Relaxed structures from a DFT study of aniline adsorbed on TiN(111), with a full layer of F in the places of the next N

They can include metastable forms and reference structures, such as a clean host or a free molecule. Learned potentials proposed many of the starting structures, and made any amorphous part.

A slab (C6F12H7N37O12Ti48), relaxed in r2SCAN+rVV10 with the first 48 atoms held:
122
Lattice="10.3475 0 0 -5.1737 8.9612 0 0 0 30" pbc="T T F"
O 1.725 0 5
O 6.898 0 5
O -0.862 1.494 5
O 4.311 1.494 5
O 1.725 2.987 5
O 6.898 2.987 5
O -0.862 4.481 5
O 4.311 4.481 5
O -3.449 5.974 5
O 1.725 5.974 5
O -0.862 7.468 5
O 4.311 7.468 5
Ti 3.449 0 5.95
Ti 8.623 0 5.95
Ti 0.862 1.494 5.95
Ti 6.036 1.494 5.95
Ti -1.725 2.987 5.95
Ti 3.449 2.987 5.95
Ti 0.862 4.481 5.95
Ti 6.036 4.481 5.95
Ti -1.725 5.974 5.95
Ti 3.449 5.974 5.95
Ti -4.311 7.468 5.95
Ti 0.862 7.468 5.95
N 0 0 7.17
N 5.174 0 7.17
N 2.587 1.494 7.17
N 7.761 1.494 7.17
N 0 2.987 7.17
N 5.174 2.987 7.17
N -2.587 4.481 7.17
N 2.587 4.481 7.17
N 0 5.974 7.17
N 5.174 5.974 7.17
N -2.587 7.468 7.17
N 2.587 7.468 7.17
Ti 1.725 0 8.389
Ti 6.898 0 8.389
Ti -0.862 1.494 8.389
Ti 4.311 1.494 8.389
Ti 1.725 2.987 8.389
Ti 6.898 2.987 8.389
Ti -0.862 4.481 8.389
Ti 4.311 4.481 8.389
Ti -3.449 5.974 8.389
Ti 1.725 5.974 8.389
Ti -0.862 7.468 8.389
Ti 4.311 7.468 8.389
N 3.453 0.005 9.635
N 8.629 0.002 9.625
N 0.863 1.494 9.617
N 6.034 1.5 9.626
N -1.722 2.991 9.635
N 3.456 2.988 9.626
N 0.86 4.486 9.624
N 6.036 4.481 9.618
N -1.718 5.975 9.625
N 3.452 5.978 9.636
N -4.313 7.473 9.624
N 0.863 7.469 9.617
Ti 0.009 0.014 10.872
Ti 2.572 1.507 10.872
Ti 7.753 1.481 10.868
Ti 0.02 2.981 10.871
Ti 5.183 3.002 10.877
Ti 2.579 4.468 10.867
Ti 7.748 4.494 10.872
Ti 0.01 5.989 10.872
Ti 5.193 5.969 10.873
Ti -2.594 7.454 10.866
Ti 2.573 7.482 10.871
Ti 0.019 8.956 10.873
N 1.724 2.985 12.029
N 6.898 5.972 12.03
N 1.723 8.96 12.031
N 1.714 0.008 12.093
N -0.853 1.486 12.096
N 4.318 1.503 12.117
N 6.887 2.992 12.096
N -0.858 4.492 12.113
N 4.323 4.474 12.098
N 1.713 5.978 12.093
N -0.848 7.462 12.096
N 4.321 7.477 12.113
Ti 8.559 0.021 13.179
Ti 6.092 1.449 13.19
Ti 0.891 1.545 13.177
Ti 3.382 3.01 13.185
Ti 8.61 2.967 13.173
Ti 0.912 4.436 13.177
Ti 6.071 4.531 13.183
Ti -1.788 6.002 13.18
Ti 3.435 5.955 13.169
Ti -4.252 7.428 13.178
Ti 0.897 7.516 13.178
Ti -1.738 8.939 13.173
F 5.173 2.995 14.312
F 0.003 0.003 14.358
F 2.596 1.476 14.434
F -0.017 2.998 14.44
F -2.552 4.477 14.434
F 0.006 5.979 14.358
F 5.154 6 14.433
F -0.021 8.957 14.433
F 7.792 1.508 14.48
F 2.585 4.511 14.481
F -2.574 7.489 14.489
F 2.61 7.454 14.451
H 2.809 5.492 16.845
H 4.262 6.325 16.837
H 2.674 3.104 17.149
C 3.76 3.103 17.144
C 6.534 3.098 17.14
H 7.618 3.106 17.133
C 4.447 4.323 17.132
C 5.848 4.303 17.126
H 6.393 5.243 17.117
H 6.388 0.95 17.167
H 3.905 0.971 17.164
C 4.457 1.904 17.157
C 5.848 1.888 17.156
N 3.758 5.524 17.181

A slab (C6F12H7N37O12Ti48), relaxed in r2SCAN+rVV10 with the first 48 atoms held:
122
Lattice="10.3475 0 0 -5.1737 8.9612 0 0 0 30" pbc="T T F"
O 1.725 0 5
O 6.898 0 5
O -0.862 1.494 5
O 4.311 1.494 5
O 1.725 2.987 5
O 6.898 2.987 5
O -0.862 4.481 5
O 4.311 4.481 5
O -3.449 5.974 5
O 1.725 5.974 5
O -0.862 7.468 5
O 4.311 7.468 5
Ti 3.449 0 5.95
Ti 8.623 0 5.95
Ti 0.862 1.494 5.95
Ti 6.036 1.494 5.95
Ti -1.725 2.987 5.95
Ti 3.449 2.987 5.95
Ti 0.862 4.481 5.95
Ti 6.036 4.481 5.95
Ti -1.725 5.974 5.95
Ti 3.449 5.974 5.95
Ti -4.311 7.468 5.95
Ti 0.862 7.468 5.95
N 0 0 7.17
N 5.174 0 7.17
N 2.587 1.494 7.17
N 7.761 1.494 7.17
N 0 2.987 7.17
N 5.174 2.987 7.17
N -2.587 4.481 7.17
N 2.587 4.481 7.17
N 0 5.974 7.17
N 5.174 5.974 7.17
N -2.587 7.468 7.17
N 2.587 7.468 7.17
Ti 1.725 0 8.389
Ti 6.898 0 8.389
Ti -0.862 1.494 8.389
Ti 4.311 1.494 8.389
Ti 1.725 2.987 8.389
Ti 6.898 2.987 8.389
Ti -0.862 4.481 8.389
Ti 4.311 4.481 8.389
Ti -3.449 5.974 8.389
Ti 1.725 5.974 8.389
Ti -0.862 7.468 8.389
Ti 4.311 7.468 8.389
N 3.447 0.006 9.626
N 8.624 0.001 9.617
N 0.869 1.495 9.626
N 6.038 1.498 9.635
N -1.726 2.993 9.625
N 3.449 2.987 9.618
N 0.865 4.485 9.635
N 6.042 4.482 9.624
N -1.724 5.975 9.617
N 3.447 5.98 9.624
N -4.308 7.473 9.636
N 0.868 7.469 9.625
Ti 10.334 0.014 10.873
Ti 2.595 1.509 10.876
Ti 7.78 1.488 10.871
Ti -0.008 2.974 10.868
Ti 5.16 3.001 10.872
Ti -2.578 4.496 10.872
Ti 2.605 4.476 10.872
Ti -0.014 5.989 10.871
Ti 5.166 5.961 10.865
Ti -2.568 7.463 10.873
Ti 2.595 7.483 10.872
Ti -0.007 8.948 10.868
N 9.485 1.492 12.031
N 4.31 4.478 12.029
N -0.864 7.466 12.031
N 1.73 0.01 12.117
N 4.301 1.5 12.097
N 1.735 2.981 12.096
N 6.902 2.998 12.113
N -0.874 4.485 12.094
N -3.436 5.97 12.094
N 1.732 5.983 12.113
N 4.301 7.477 12.094
N 1.734 8.954 12.094
Ti 8.649 0.053 13.177
Ti 0.797 1.52 13.187
Ti 6.025 1.471 13.171
Ti -1.675 2.943 13.178
Ti 3.478 3.038 13.181
Ti 0.849 4.46 13.171
Ti 5.973 4.511 13.176
Ti 3.507 5.934 13.176
Ti -1.693 6.024 13.177
Ti 6.023 7.445 13.174
Ti 0.799 7.49 13.178
Ti -1.669 8.918 13.187
F 2.591 1.501 14.316
F 7.741 1.507 14.441
F 5.211 2.984 14.433
F -2.588 4.486 14.357
F 2.565 4.512 14.434
F 0.021 5.964 14.44
F -2.605 7.467 14.434
F 2.592 7.469 14.357
F -5.165 8.945 14.433
F 5.202 0.014 14.478
F -0.002 3.019 14.478
F 5.183 5.991 14.496
H 5.014 4.018 16.836
H 3.564 4.855 16.836
H 5.143 1.628 17.141
C 3.373 2.852 17.139
H 1.429 3.775 17.142
C 1.967 0.42 17.189
C 3.358 0.433 17.176
H 0.2 1.643 17.183
C 1.284 1.632 17.176
C 4.057 1.63 17.15
C 1.973 2.835 17.15
N 4.067 4.052 17.178
H -3.749 8.444 17.209
H -1.265 8.46 17.183

A slab (C6F12H7N37O12Ti48), relaxed in r2SCAN+rVV10 with the first 48 atoms held:
122
Lattice="10.3475 0 0 -5.1737 8.9612 0 0 0 30" pbc="T T F"
O 1.725 0 5
O 6.898 0 5
O -0.862 1.494 5
O 4.311 1.494 5
O 1.725 2.987 5
O 6.898 2.987 5
O -0.862 4.481 5
O 4.311 4.481 5
O -3.449 5.974 5
O 1.725 5.974 5
O -0.862 7.468 5
O 4.311 7.468 5
Ti 3.449 0 5.95
Ti 8.623 0 5.95
Ti 0.862 1.494 5.95
Ti 6.036 1.494 5.95
Ti -1.725 2.987 5.95
Ti 3.449 2.987 5.95
Ti 0.862 4.481 5.95
Ti 6.036 4.481 5.95
Ti -1.725 5.974 5.95
Ti 3.449 5.974 5.95
Ti -4.311 7.468 5.95
Ti 0.862 7.468 5.95
N 0 0 7.17
N 5.174 0 7.17
N 2.587 1.494 7.17
N 7.761 1.494 7.17
N 0 2.987 7.17
N 5.174 2.987 7.17
N -2.587 4.481 7.17
N 2.587 4.481 7.17
N 0 5.974 7.17
N 5.174 5.974 7.17
N -2.587 7.468 7.17
N 2.587 7.468 7.17
Ti 1.725 0 8.389
Ti 6.898 0 8.389
Ti -0.862 1.494 8.389
Ti 4.311 1.494 8.389
Ti 1.725 2.987 8.389
Ti 6.898 2.987 8.389
Ti -0.862 4.481 8.389
Ti 4.311 4.481 8.389
Ti -3.449 5.974 8.389
Ti 1.725 5.974 8.389
Ti -0.862 7.468 8.389
Ti 4.311 7.468 8.389
N 3.455 0 9.624
N 8.625 0.004 9.636
N 0.86 1.499 9.626
N 6.036 1.493 9.617
N -1.718 2.988 9.626
N 3.451 2.991 9.636
N 0.862 4.481 9.618
N 6.033 4.486 9.624
N -1.722 5.978 9.635
N 3.454 5.975 9.625
N -4.312 7.468 9.617
N 0.86 7.473 9.625
Ti 5.182 0.013 10.872
Ti 2.579 1.478 10.867
Ti 7.746 1.507 10.871
Ti 0.008 3.001 10.875
Ti 5.193 2.98 10.87
Ti 2.572 4.494 10.873
Ti 7.751 4.467 10.867
Ti 0.019 5.969 10.873
Ti 5.181 5.988 10.872
Ti -2.603 7.481 10.87
Ti 2.578 7.453 10.867
Ti -5.155 8.955 10.872
N 6.897 2.984 12.029
N 1.722 5.971 12.027
N -3.452 8.958 12.029
N 6.886 0.005 12.097
N -0.857 1.503 12.115
N 4.321 1.483 12.093
N 1.713 2.993 12.097
N -0.852 4.473 12.097
N 4.314 4.491 12.113
N 6.884 5.977 12.093
N -0.855 7.475 12.113
N 4.321 7.46 12.097
Ti 3.384 0.018 13.177
Ti 0.917 1.448 13.184
Ti 6.062 1.545 13.175
Ti 3.438 2.963 13.168
Ti 8.555 3.012 13.184
Ti 6.084 4.434 13.177
Ti 0.894 4.536 13.185
Ti -1.741 5.953 13.168
Ti 3.379 5.999 13.184
Ti 0.919 7.419 13.183
Ti -4.281 7.516 13.175
Ti 3.437 8.941 13.171
F 0.003 2.992 14.315
F 5.176 0.003 14.356
F 7.768 1.478 14.436
F 5.155 2.996 14.443
F 2.626 4.457 14.428
F -0.041 5.997 14.428
F 5.175 5.977 14.356
F -2.57 7.456 14.443
F 5.156 8.96 14.436
F 2.613 1.506 14.48
F -2.589 4.51 14.479
F 2.603 7.497 14.488
N 1.432 5.463 17.044
C 1.425 3.044 17.139
H 2.51 3.042 17.114
C -0.661 4.249 17.146
C 0.739 4.264 17.134
H -1.205 5.188 17.125
H 1.277 0.912 17.157
H 9.141 0.896 17.183
C -0.665 1.834 17.176
C 0.726 1.846 17.161
C -1.349 3.045 17.167
H 7.914 3.056 17.168
H 2.389 5.443 17.353
H 0.937 6.282 17.359

A slab (C6F12H7N37O12Ti48), relaxed in r2SCAN+rVV10 with the first 48 atoms held:
122
Lattice="10.3475 0 0 -5.1737 8.9612 0 0 0 30" pbc="T T F"
O 1.725 0 5
O 6.898 0 5
O -0.862 1.494 5
O 4.311 1.494 5
O 1.725 2.987 5
O 6.898 2.987 5
O -0.862 4.481 5
O 4.311 4.481 5
O -3.449 5.974 5
O 1.725 5.974 5
O -0.862 7.468 5
O 4.311 7.468 5
Ti 3.449 0 5.95
Ti 8.623 0 5.95
Ti 0.862 1.494 5.95
Ti 6.036 1.494 5.95
Ti -1.725 2.987 5.95
Ti 3.449 2.987 5.95
Ti 0.862 4.481 5.95
Ti 6.036 4.481 5.95
Ti -1.725 5.974 5.95
Ti 3.449 5.974 5.95
Ti -4.311 7.468 5.95
Ti 0.862 7.468 5.95
N 0 0 7.17
N 5.174 0 7.17
N 2.587 1.494 7.17
N 7.761 1.494 7.17
N 0 2.987 7.17
N 5.174 2.987 7.17
N -2.587 4.481 7.17
N 2.587 4.481 7.17
N 0 5.974 7.17
N 5.174 5.974 7.17
N -2.587 7.468 7.17
N 2.587 7.468 7.17
Ti 1.725 0 8.389
Ti 6.898 0 8.389
Ti -0.862 1.494 8.389
Ti 4.311 1.494 8.389
Ti 1.725 2.987 8.389
Ti 6.898 2.987 8.389
Ti -0.862 4.481 8.389
Ti 4.311 4.481 8.389
Ti -3.449 5.974 8.389
Ti 1.725 5.974 8.389
Ti -0.862 7.468 8.389
Ti 4.311 7.468 8.389
N 3.447 0.006 9.625
N 8.623 0.001 9.617
N 0.868 1.495 9.625
N 6.039 1.499 9.635
N -1.727 2.994 9.626
N 3.449 2.988 9.617
N 0.864 4.485 9.635
N 6.042 4.483 9.625
N -1.725 5.975 9.618
N 3.447 5.98 9.625
N -4.309 7.472 9.636
N 0.868 7.469 9.624
Ti 10.334 0.014 10.872
Ti 2.594 1.509 10.873
Ti 7.779 1.489 10.873
Ti -0.008 2.974 10.868
Ti 5.159 3.001 10.871
Ti -2.579 4.497 10.874
Ti 2.606 4.475 10.87
Ti -0.013 5.989 10.872
Ti 5.167 5.963 10.87
Ti -2.57 7.463 10.874
Ti 2.596 7.484 10.872
Ti -0.007 8.948 10.864
N 9.483 1.492 12.032
N 4.31 4.479 12.031
N -0.864 7.466 12.031
N 1.731 0.009 12.117
N 4.301 1.504 12.092
N 1.734 2.981 12.093
N 6.905 2.996 12.115
N -0.873 4.486 12.095
N -3.44 5.97 12.098
N 1.726 5.986 12.112
N 4.302 7.473 12.097
N 1.736 8.956 12.093
Ti 8.653 0.05 13.176
Ti 0.799 1.519 13.179
Ti 6.024 1.471 13.171
Ti -1.67 2.946 13.186
Ti 3.473 3.04 13.175
Ti 0.851 4.459 13.171
Ti 5.973 4.504 13.181
Ti 3.494 5.932 13.174
Ti -1.695 6.024 13.179
Ti 6.023 7.448 13.182
Ti 0.799 7.499 13.178
Ti -1.665 8.925 13.176
F -2.588 4.489 14.321
F 0.013 0.002 14.44
F 2.59 1.499 14.36
F 7.74 1.497 14.437
F 5.182 2.97 14.433
F 2.568 4.494 14.443
F 0.031 5.971 14.432
F -2.587 7.496 14.423
F 2.589 7.474 14.36
F 5.185 0.022 14.491
F 0.023 3.006 14.484
F 5.16 5.987 14.469
N -4.076 7.133 17.036
H 5.191 4.714 17.143
C -3.385 5.935 17.133
C -1.984 5.917 17.137
H -1.439 6.856 17.105
H -1.441 2.565 17.214
H 6.423 2.583 17.203
C -1.982 3.503 17.198
C 6.975 3.517 17.192
C -1.297 4.713 17.17
H -0.213 4.723 17.165
C 6.277 4.715 17.158
H 5.314 7.119 17.347
H -3.579 7.957 17.332

A slab (C6F12H7N37O12Ti48), relaxed in rev-vdW-DF2 with the first 48 atoms held:
122
Lattice="10.362 0 0 -5.181 8.9737 0 0 0 30.042" pbc="T T F"
O 1.727 0 5.007
O 6.908 0 5.007
O -0.863 1.496 5.007
O 4.317 1.496 5.007
O 1.727 2.991 5.007
O 6.908 2.991 5.007
O -0.863 4.487 5.007
O 4.317 4.487 5.007
O -3.454 5.982 5.007
O 1.727 5.982 5.007
O -0.863 7.479 5.007
O 4.317 7.479 5.007
Ti 3.454 0 5.958
Ti 8.635 0 5.958
Ti 0.863 1.496 5.958
Ti 6.045 1.496 5.958
Ti -1.727 2.991 5.958
Ti 3.454 2.991 5.958
Ti 0.863 4.487 5.958
Ti 6.045 4.487 5.958
Ti -1.727 5.982 5.958
Ti 3.454 5.982 5.958
Ti -4.317 7.479 5.958
Ti 0.863 7.479 5.958
N 0 0 7.18
N 5.181 0 7.18
N 2.591 1.496 7.18
N 7.772 1.496 7.18
N 0 2.991 7.18
N 5.181 2.991 7.18
N -2.591 4.487 7.18
N 2.591 4.487 7.18
N 0 5.982 7.18
N 5.181 5.982 7.18
N -2.591 7.479 7.18
N 2.591 7.479 7.18
Ti 1.727 0 8.401
Ti 6.908 0 8.401
Ti -0.863 1.496 8.401
Ti 4.317 1.496 8.401
Ti 1.727 2.991 8.401
Ti 6.908 2.991 8.401
Ti -0.863 4.487 8.401
Ti 4.317 4.487 8.401
Ti -3.454 5.982 8.401
Ti 1.727 5.982 8.401
Ti -0.863 7.479 8.401
Ti 4.317 7.479 8.401
N 3.457 0.005 9.648
N 8.64 0.001 9.639
N 0.864 1.496 9.633
N 6.042 1.501 9.64
N -1.725 2.995 9.648
N 3.46 2.992 9.64
N 0.862 4.492 9.639
N 6.045 4.487 9.633
N -1.722 5.984 9.639
N 3.456 5.986 9.648
N -4.319 7.483 9.639
N 0.864 7.479 9.633
Ti 0.007 0.012 10.886
Ti 2.578 1.507 10.885
Ti 7.765 1.486 10.882
Ti 0.015 2.987 10.884
Ti 5.188 3.003 10.889
Ti 2.584 4.477 10.88
Ti 7.76 4.498 10.885
Ti 0.008 5.995 10.886
Ti 5.196 5.979 10.885
Ti -2.596 7.468 10.879
Ti 2.579 7.489 10.884
Ti 0.016 8.97 10.885
N 1.719 0.007 12.107
N 6.907 -0.001 12.059
N -0.857 1.49 12.109
N 4.322 1.504 12.129
N 1.726 2.99 12.058
N 6.899 2.996 12.11
N -0.861 4.496 12.125
N 4.326 4.482 12.111
N -3.454 5.982 12.058
N 1.718 5.986 12.107
N -0.853 7.474 12.109
N 4.324 7.486 12.126
Ti 8.584 0.018 13.196
Ti 0.886 1.536 13.194
Ti 6.089 1.462 13.203
Ti 3.402 3.011 13.2
Ti 8.623 2.974 13.193
Ti 0.903 4.453 13.193
Ti 6.07 4.527 13.199
Ti -1.777 6.005 13.196
Ti 3.442 5.966 13.189
Ti -4.271 7.447 13.193
Ti 0.89 7.517 13.195
Ti -1.739 8.956 13.193
F 0.002 0.001 14.405
F 5.18 2.998 14.367
F 0.005 5.986 14.405
F 2.596 1.484 14.465
F 7.793 1.505 14.501
F -0.011 3.002 14.47
F -2.563 4.486 14.463
F 2.584 4.509 14.502
F 5.168 6.008 14.463
F -2.583 7.492 14.509
F 2.608 7.47 14.479
F -0.014 8.973 14.463
H 2.779 5.52 17.003
H 4.241 6.368 16.988
H 3.906 0.977 17.317
H 6.403 0.965 17.319
C 4.459 1.919 17.307
C 5.856 1.908 17.306
H 2.662 3.115 17.297
C 3.755 3.119 17.292
C 6.539 3.126 17.288
H 7.632 3.139 17.282
C 4.439 4.348 17.278
C 5.846 4.332 17.272
H 6.392 5.28 17.262
N 3.742 5.55 17.326

A slab (C6F12H7N37O12Ti48), relaxed in vdW-DF2 with the first 48 atoms held:
122
Lattice="10.6041 0 0 -5.3021 9.1834 0 0 0 30.744" pbc="T T F"
O 1.768 0 5.124
O 7.069 0 5.124
O -0.883 1.531 5.124
O 4.418 1.531 5.124
O 1.768 3.061 5.124
O 7.069 3.061 5.124
O -0.883 4.592 5.124
O 4.418 4.592 5.124
O -3.535 6.122 5.124
O 1.768 6.122 5.124
O -0.883 7.653 5.124
O 4.418 7.653 5.124
Ti 3.534 0 6.098
Ti 8.837 0 6.098
Ti 0.883 1.531 6.098
Ti 6.186 1.531 6.098
Ti -1.768 3.061 6.098
Ti 3.534 3.061 6.098
Ti 0.883 4.592 6.098
Ti 6.186 4.592 6.098
Ti -1.768 6.122 6.098
Ti 3.534 6.122 6.098
Ti -4.418 7.653 6.098
Ti 0.883 7.653 6.098
N 0 0 7.348
N 5.302 0 7.348
N 2.651 1.531 7.348
N 7.953 1.531 7.348
N 0 3.061 7.348
N 5.302 3.061 7.348
N -2.651 4.592 7.348
N 2.651 4.592 7.348
N 0 6.122 7.348
N 5.302 6.122 7.348
N -2.651 7.653 7.348
N 2.651 7.653 7.348
Ti 1.768 0 8.597
Ti 7.069 0 8.597
Ti -0.883 1.531 8.597
Ti 4.418 1.531 8.597
Ti 1.768 3.061 8.597
Ti 7.069 3.061 8.597
Ti -0.883 4.592 8.597
Ti 4.418 4.592 8.597
Ti -3.535 6.122 8.597
Ti 1.768 6.122 8.597
Ti -0.883 7.653 8.597
Ti 4.418 7.653 8.597
N 3.537 0.004 9.868
N 8.841 0.001 9.861
N 0.884 1.531 9.855
N 6.184 1.535 9.861
N -1.766 3.064 9.868
N 3.539 3.062 9.861
N 0.882 4.596 9.86
N 6.186 4.592 9.856
N -1.763 6.124 9.861
N 3.537 6.125 9.868
N -4.419 7.657 9.86
N 0.884 7.654 9.856
Ti 0.007 0.01 11.138
Ti 2.639 1.54 11.137
Ti 7.947 1.521 11.135
Ti 0.014 3.057 11.136
Ti 5.309 3.072 11.141
Ti 2.644 4.583 11.133
Ti 7.943 4.602 11.137
Ti 0.007 6.133 11.138
Ti 5.317 6.119 11.136
Ti -2.657 7.644 11.133
Ti 2.64 7.663 11.136
Ti 0.015 9.18 11.138
N 1.761 0.006 12.388
N 7.068 -0.001 12.355
N -0.879 1.526 12.393
N 4.422 1.536 12.408
N 1.765 3.06 12.354
N 7.062 3.065 12.39
N -0.882 4.598 12.405
N 4.425 4.589 12.393
N -3.535 6.122 12.354
N 1.76 6.125 12.388
N -0.875 7.65 12.393
N 4.424 7.658 12.405
Ti 8.796 0.013 13.5
Ti 6.222 1.506 13.505
Ti 0.902 1.56 13.498
Ti 8.824 3.047 13.498
Ti 3.491 3.077 13.502
Ti 0.915 4.566 13.495
Ti 6.208 4.622 13.501
Ti -1.807 6.14 13.5
Ti 3.523 6.109 13.492
Ti -4.379 7.632 13.496
Ti 0.906 7.681 13.499
Ti -1.779 9.169 13.498
F 0.001 0 14.727
F 5.301 3.067 14.682
F 0.005 6.125 14.726
F 2.654 1.521 14.773
F 7.97 1.536 14.805
F -0.008 3.07 14.775
F -2.629 4.592 14.774
F 2.642 4.611 14.805
F 5.293 6.145 14.769
F 2.666 7.644 14.789
F -2.646 7.663 14.812
F -0.01 9.181 14.769
H 2.883 5.649 17.301
H 4.342 6.472 17.301
H 6.441 1.045 17.641
H 3.949 1.086 17.624
C 4.508 2.014 17.627
C 5.909 1.988 17.634
H 2.733 3.236 17.609
C 3.818 3.228 17.613
C 6.611 3.2 17.628
H 7.695 3.199 17.628
C 4.521 4.45 17.608
C 5.93 4.419 17.615
H 6.484 5.352 17.612
N 3.83 5.674 17.656
